Ca₅Ir₃S₉O₃ in P6̄2m by r²SCAN (remark: doubtful: the cells may be in different spin or electronic states, so their differences needn't come from the stated change) => D(E) averaged from about 0.4 eV below to about 0.4 eV above EF 0.471 states/eV per atom
Sr₃Fe₂SnO₉ in P3̄, neutral tin-on-iron antisite, supercell size: 45 atoms by GGA-PBEsol => D(E) averaged from about 0.4 eV below to about 0.4 eV above EF 0.236 states/eV per atom, spin polarization near EF -34.98 %, total spin moment per cell 17.87 Bohr magnetons, largest local spin magnetic moment μ_spin 2.925 Bohr magnetons
Ag₂Zn₈Ga in C2/m by N12 => D(E) averaged from about 0.4 eV below to about 0.4 eV above EF 0.280 states/eV per atom
HfTi₃C₂As₂ in P3m1, scandium at the titanium position (site 1 of 3), 1 in every 12 substituted by r2SCAN+SOC => D(E) averaged from about 0.4 eV below to about 0.4 eV above EF 0.519 states/eV per atom
Ga3N2As in P3m1, neutral As vacancy (site 1 of 2), 36-atom cell by HSE06 => D(E) averaged from about 0.4 eV below to about 0.4 eV above EF 0.043 states/eV per atom
AuSb₄Te₇ in P3̄m1 by optB88-vdW => D(E) averaged from about 0.4 eV below to about 0.4 eV above EF 0.347 states/eV per atom
Au₁₄AgAl in P4/mmm, neutral aluminum-on-gold antisite (site 3 of 5), supercell size: 32 atoms by GGA-PBEsol => D(E) averaged from about 0.4 eV below to about 0.4 eV above EF 0.308 states/eV per atom
WMoCrC₃ in P3m1, neutral vacancy on the molybdenum sublattice, supercell size: 24 atoms by HISS+SOC (remark: doubtful: the average over energy may be far from the value at the Fermi level itself, and can even change the other way) => D(E) averaged from about 0.4 eV below to about 0.4 eV above EF 0.180 states/eV per atom